Calculated properties

We ran PBEsol on Pb substituting for Mg in Mg2Au9Ag in P4/mmm (1 in 4) and found that its substitution energy is 2.32 eV.
We ran r2SCAN on neutral H at an interstitial site (H_i) in tetragonal In4AuTi5 in P4/mmm (calculated in a cell of 40 atoms) and found that its density of states within about 0.4 eV of the Fermi level is 0.793 states/eV per atom.